Computed values

[RPBE//rev-vdW-DF2] the reaction cyclo[C(CH3)N(CH3)SiN(CH3)]* → SiN(C(CH3)(NCH3))(CH3)* on Ru(10-11): activation energy from the adsorbed reactant = 0.16 eV